{"compound": "an O vacancy near the interface of amorphous Al2O3 on bixbyite In2O3(001)", "system": "7.2 Å into the bixbyite In2O3 from interface 2, at a site bonded to 4 In", "method": "r2SCAN meta-GGA", "remark": "one site in one model; the same calculation in HSE06 missed its lab check", "effective correlation energy U for defect charge q = +1 [eV]": 0.14}
{"compound": "a Ga vacancy near the interface of SiO2 on the polar faces of Al0.25Ga0.75N", "system": "0.8 Å into the Al0.25Ga0.75N from interface 1, the metal face, (0001), of Al0.25Ga0.75N against SiO2, at a site bonded to 3 N + 1 O", "method": "TASK", "remark": "one site in one model; includes a wider rearrangement of the stack; not converged with the cell's size; the same calculation in HSE06 missed its lab check", "effective correlation energy U for defect charge q = 0 [eV]": -0.19, "effective correlation energy U for defect charge q = -1 [eV]": -0.52, "effective correlation energy U for defect charge q = -2 [eV]": 1.11}
{"compound": "N vacancy near the interface of SiO2 on Si3N4 (model 2)", "system": "1.2 Å into the amorphous Si3N4 from interface 2, at a site bonded to 3 Si", "method": "HISS", "remark": "one site in one model; the defect moves or rebonds away from this site; the same calculation in HSE06 missed its lab check", "effective correlation energy U for defect charge q = 0 [eV]": -1.55}
{"compound": "interstitial B near the interface of Si4O5N2 on Si(001)", "system": "0.5 Å into the amorphous Si4O5N2 from interface 2, bonded to 1 O + 2 Si at charge +1, bonded to 1 N + 1 O + 1 Si at charge -1", "method": "TASK", "remark": "one site in one model; includes a wider rearrangement of the stack; its depth differs with its charge; the same calculation in HSE06 missed its lab check", "effective correlation energy U for defect charge q = 0 [eV]": -0.36}
{"compound": "nitrogen substituting for oxygen near the interface of amorphous SiO2 on amorphous InGaZnO4", "system": "0.8 Å into the amorphous InGaZnO4 from interface 1, at a site bonded to 1 Ga + 1 In + 1 Si", "method": "HSE06 hybrid DFT", "remark": "one site in one model; includes a wider rearrangement of the stack; this method missed its lab check", "effective correlation energy U for defect charge q = 0 [eV]": 0.45}
{"compound": "nitrogen vacancy near the SiO2/GaN(1-100) interface", "system": "1.7 Å into the GaN from interface 1, at a site bonded to 4 Ga", "method": "TASK", "remark": "one site in one model; includes a wider rearrangement of the stack; the same calculation in HSE06 missed its lab check", "effective correlation energy U for defect charge q = -1 [eV]": 1.01, "effective correlation energy U for defect charge q = -2 [eV]": 0.45}
{"compound": "interstitial O near the interface of orthorhombic Hf0.5Zr0.5O2(100) on amorphous Al2O3", "system": "0.6 Å into the orthorhombic Hf0.5Zr0.5O2 from interface 1, bonded to 1 Al + 1 Hf + 1 O + 1 Zr at charge +2, bonded to 1 Al + 1 Hf + 1 Zr at charge -2", "method": "HISS", "remark": "one site in one model; the defect moves or rebonds away from this site; the same calculation in HSE06 missed its lab check", "effective correlation energy U for defect charge q = +1 [eV]": -0.75, "effective correlation energy U for defect charge q = 0 [eV]": 2.19, "effective correlation energy U for defect charge q = -1 [eV]": -0.87}
{"compound": "substitutional S on the O site near the interface of amorphous HfO2 on monolayer WS2", "system": "6.0 Å into the amorphous HfO2 from interface 1, at a site bonded to 3 Hf", "method": "HSE06+D3(BJ)", "remark": "one site in one model; this method missed its lab check", "effective correlation energy U for defect charge q = +1 [eV]": -1.22}
{"compound": "nitrogen substituting for oxygen near the interface of amorphous Al2O3 on amorphous InGa3Zn2O8", "system": "1.8 Å into the amorphous Al2O3 from interface 1, at a site bonded to 2 Al + 1 Ga", "method": "r2SCAN meta-GGA", "remark": "one site in one model; includes a wider rearrangement of the stack; the same calculation in HSE06 missed its lab check", "effective correlation energy U for defect charge q = +1 [eV]": -0.02}
{"compound": "near-interfacial O_i defect in a heterostructure of HfO2/SiO2 on Si0.75Ge0.25(001) epitaxially strained to Si", "system": "0.0 Å into the Si0.75Ge0.25 from interface 1, the upper (001) face of Si0.75Ge0.25 against SiO2, bonded to 2 Si at charge 0, bonded to 2 Si at charge -2", "method": "HSE06 hybrid DFT", "remark": "one site in one model; its rebonding leaves an atom further out short of a bond; the defect moves or rebonds away from this site; not converged with the cell's size; this method missed its lab check", "effective correlation energy U for defect charge q = -1 [eV]": -2.00}
{"compound": "interstitial hydrogen close to the interface between pseudomorphic In0.5Ga0.5P and GaAs(001)", "system": "5.3 Å into the In0.5Ga0.5P from interface 1, bonded to 1 P at charge +1, bonded to 1 Ga at charge -1", "method": "r2SCAN meta-GGA", "remark": "one site in one model; its depth differs with its charge; the same calculation in HSE06 missed its lab check", "effective correlation energy U for defect charge q = 0 [eV]": -0.61}
{"compound": "Si vacancy near the 4H-SiC/nitrided SiO2 interface, polar faces", "system": "5.8 Å into the 4H-SiC from interface 1, the Si face, (0001), of 4H-SiC against nitrided SiO2, at a site bonded to 4 C", "method": "r2SCAN meta-GGA", "remark": "one site in one model; the same calculation in HSE06 missed its lab check", "effective correlation energy U for defect charge q = -2 [eV]": 0.77, "effective correlation energy U for defect charge q = -3 [eV]": 0.35}
{"compound": "interstitial hydrogen close to the interface between HfO2 and GaN(0001)", "system": "4.6 Å into the amorphous HfO2 from interface 2, the N face, (000-1), of GaN against HfO2, bonded to 1 O at charge +1, bonded to 3 Hf at charge -1", "method": "HSE06 hybrid DFT", "remark": "one site in one model; the H stays a proton, with its electrons on the stack's own atoms; this method missed its lab check", "effective correlation energy U for defect charge q = 0 [eV]": -2.42}
{"compound": "O vacancy in the interfacial region between Al2O3 and the Ga-terminated GaAs(001) substrate", "system": "4.7 Å into the amorphous Al2O3 from interface 2, the lower cation-terminated (001) face of GaAs against Al2O3, at a site bonded to 4 Al", "method": "HISS", "remark": "one site in one model; includes a wider rearrangement of the stack; not converged with the cell's size; a lower structure may be missing; the same calculation in HSE06 missed its lab check", "effective correlation energy U for defect charge q = +1 [eV]": -0.68}
{"compound": "H_i point defect near the interface of a-La2O3 on a-SiO2", "system": "1.6 Å into the amorphous La2O3 from interface 2, bonded to 1 La + 1 O at charge +1, bonded to 3 La at charge -1", "method": "HSE06 hybrid DFT", "remark": "one site in one model; the H stays a proton, with its electrons on the stack's own atoms; this method missed its lab check", "effective correlation energy U for defect charge q = 0 [eV]": -1.91}
{"compound": "carbon substituting for hafnium near the interface of amorphous HfO2 on amorphous SiO2", "system": "0.1 Å into the amorphous SiO2 from interface 2, at a site bonded to 7 O", "method": "HISS", "remark": "one site in one model; includes a wider rearrangement of the stack; involves a charge at which the stack's own anions bond to each other; not converged with the cell's size; its depth differs with its charge; the same calculation in HSE06 missed its lab check", "effective correlation energy U for defect charge q = +1 [eV]": -1.14}